HSE06 predicts that Ti8Ge4AlSnPb2 [C2/m, monoclinic] (remark: doubtful: the cell and its end members may not have kept one structure) has a mixing energy relative to Ti4Ge2SnPb and Ti4Ge2AlPb in the P2/m structure of 3.526 meV atom⁻¹.